First-principles data

## RbCuTiPN (Pmm2, #25)
rev-vdW-DF2+U results
remark: doubtful: it includes the strain energy of another functional's geometry
energy of mixing from RbCuTiN2 and RbCuTiP2 in the P-4m2 structure: 20.66 meV/atom